Computed values

| Crystal | Symmetry | Case | Method | Remark | Substitution energy [eV] |
|---|---|---|---|---|---|
| TiO2 | I4/m | Nb substituting for Ti, 1 in 12 | revPBE | doubtful: it includes the strain energy of another functional's geometry | 1.2 |
| Sn<sub>2</sub>CGe | P3m1, no. 156 | antimony incorporated on the germanium sublattice (SbGe), on 1 of 9 sublattice sites | r2SCAN meta-GGA | doubtful: it includes the strain energy of another functional's geometry | 0.7 |
| Mg4InSb | R-3m | Ge substituting for Sb, 1 in 4 | rSCAN | doubtful: it includes the strain energy of another functional's geometry | 0.1 |
| AuInSb<sub>2</sub> | R3m, no. 160 | tin incorporated on the indium sublattice (SnIn), on 1 of 7 sublattice sites | PET-OMat-S (machine-learned potential) | - | -0.2 |
| ordered Ge<sub>0.75</sub>Si<sub>0.25</sub> | R3m, no. 160 | gallium incorporated on the germanium sublattice (GaGe) (next to 1 Ge and 3 Si), on 1 of 21 sublattice sites | PET-OMAD-S (machine-learned potential) | - | 0.1 |
| Ba2TiSnO6 | Pmm2 | N substituting for O (site 5 of 5), 1 in 24 | SevenNet-0 (machine-learned potential) | - | 4.8 |
| GaAlAsSb | P3m1 | Sn substituting for Al, 1 in 9 | SevenNet-l3i5 (machine-learned potential) | - | 0.7 |
| GaNaK<sub>2</sub>As<sub>2</sub> | C2/c, no. 15 | mercury incorporated on the gallium sublattice (HgGa), on 1 of 4 sublattice sites | MACE-MPA-0+D3(BJ) (machine-learned potential) | - | 1.1 |
| ordered Ga<sub>0.5</sub>In<sub>0.5</sub>As | P3m1, no. 156 | cadmium incorporated on the indium sublattice (CdIn) (site 1 of 2), on 1 of 8 sublattice sites | PBE+D3 | doubtful: it includes the strain energy of another functional's geometry | 0.4 |
| Sn<sub>3</sub>Ge<sub>2</sub>Si | P3m1, no. 156 | bismuth incorporated on the tin sublattice (BiSn) (next to 3 Ge and 1 Sn), on 1 of 12 sublattice sites | vdW-DF-cx | doubtful: it includes the strain energy of another functional's geometry | 0.8 |
| ordered Sc<sub>0.5</sub>Al<sub>0.5</sub>N | C2/m, no. 12 | sulfur incorporated on the nitrogen sublattice (SN) (next to 3 Al and 3 Sc), on 1 of 24 sublattice sites | optB86b-vdW | doubtful: it includes the strain energy of another functional's geometry | 2.3 |
| GeSi5C6 | P3m1 | N substituting for C (site 5 of 6), 1 in 24 | PET-OMat-S (machine-learned potential) | - | -1.0 |
| ordered W<sub>0.5</sub>Mo<sub>0.5</sub>O<sub>3</sub> | Pm, no. 6 | vanadium incorporated on the tungsten sublattice, on 1 of 4 sublattice sites | rVV10 | - | 1.6 |
| Mo<sub>3</sub>WSe<sub>6</sub>Te<sub>2</sub> | P3m1, no. 156 | bismuth incorporated on the tellurium sublattice (BiTe) (site 1 of 2), on 1 of 6 sublattice sites | GGA-PBE | doubtful: it includes the strain energy of another functional's geometry | 1.3 |
| WNbCN | P3m1, no. 156 | molybdenum incorporated on the tungsten sublattice (MoW), on 1 of 9 sublattice sites | r2SCAN meta-GGA | doubtful: it includes the strain energy of another functional's geometry | -0.2 |
| KCu4S3 | P4/mmm | I substituting for S (4-fold site), 1 in 12 | r2SCAN meta-GGA | - | 0.1 |